DFT results

AM05 predicts that Ag3NbSeTe3 (#160) (at the lattice parameters of K3NbSeTe3) has a calculated E_g^dir of 1.152 eV. HSE06 gives zinc-blende Si0.5Ge0.5 (ε_biax = +1.5% in the (111) plane) a calculated E_g^dir of 2.173 eV. r2SCAN predicts that Cd3Zn3S4Se2 (#156) has a calculated E_g^dir of 1.664 eV. LDA predicts that In2ZrF6 (#164) (ε_biax = -1.2% in the (0001) plane) has a calculated E_g^dir of 3.420 eV. Measurements on Cs2LiYBr6 (Fm-3m) find a band gap of 5.7 eV. SCAN gives Cs2LiYBr6 (Fm-3m) a calculated E_g^dir of 4.588 eV. DD-RSH-CAM predicts that ZnIn2PbCl6 (#146) has a calculated E_g^dir of 4.376 eV. TASK gives InVO4 (indium vanadate) (#63) a calculated E_g^dir of 4.044 eV. As measured, MgO (Fm-3m) at ambient pressure has a band gap of 7.8 eV (direct). r2SCAN0 gives h-BN-type magnesia (external pressure of 2 GPa) a calculated E_g^dir of 6.274 eV. r2SCAN0 gives InGa5Sb6 (#146) (ε_biax = -2% in the (0001) plane) a calculated E_g^dir of 1.496 eV. SCAN0 gives Rb4SiCN4 (#12) (at the lattice parameters of K4SiCN4) a calculated E_g^dir of 3.581 eV. rev-vdW-DF2 predicts that Ca3SeO6 (#148) has a calculated E_g^dir of 3.203 eV. HSEsol+SOC gives InSbGeTe4 (R3m) a calculated E_g^dir of 0.470 eV. HSE06 gives RbSrCO3F (#187) a calculated E_g^dir of 5.970 eV. As measured, Mg2SiO4 (forsterite, Pnma) at ambient pressure has a band gap of 8.7 eV (300 K, normal-incidence specular reflectance). r2SCAN+D3(BJ)-ATM predicts that Mg2SiO4 (magnesium orthosilicate) (#122) (external pressure of 6 GPa) has a calculated E_g^dir of 6.212 eV. r2SCAN0 predicts that CdHg2STe2 (P3m1) has a calculated E_g^dir of 0.984 eV. LDA gives MgCd2Zn3Te6 (#156) a calculated E_g^dir of 0.618 eV. HSE06 predicts that BaSn3Te4 (#65) (at the lattice parameters of BaPb3Te4) has a calculated E_g^dir of 0.836 eV. MS2 gives LuAuO2 (#166) a calculated E_g^dir of 2.484 eV. LDA gives Ga2AlPAs2 (#119) (ε_biax = +0.8% in the (001) plane) a calculated E_g^dir of 1.184 eV. GW (G0W0 from r2SCAN) predicts that NaAgCdSnO4 (I-4) has a calculated E_g^dir of 1.637 eV. evGW@r2SCAN gives SbN9 (#148) (external pressure of 6 GPa) a calculated E_g^dir of 4.240 eV. r2SCANh gives BaAg2Te2 (#139) a calculated E_g^dir of 1.576 eV. HSE06 gives TlCu3O2 (P2) (at 5 GPa) a calculated E_g^dir of 0.399 eV. r2SCAN predicts that Li2O (lithia) (#164) has a calculated E_g^dir of 2.595 eV. LDA gives ordered Ba0.25Ca0.75Se (#123) (external pressure of 2 GPa) a calculated E_g^dir of 1.476 eV. TPSSh predicts that MgCdSSe (#156) (external pressure of 4 GPa) has a calculated E_g^dir of 2.381 eV. r2SCAN gives Cs3SeO4F (#215) a calculated E_g^dir of 4.808 eV. DD-r2SCANH predicts that Rb6H4IBr (C2/m) has a calculated E_g^dir of 5.981 eV. r2SCAN gives Li2ZnSiS4 (#121) a calculated E_g^dir of 3.370 eV. HISS predicts that CsNaPdH2 (#107) has a calculated E_g^dir of 1.882 eV. HSE06 gives ScAgSe2 (P3m1) a calculated E_g^dir of 2.450 eV. r2SCAN predicts that BaMg3S4 (#194) (at the lattice parameters of BaMg3Se4) has a calculated E_g^dir of 2.453 eV.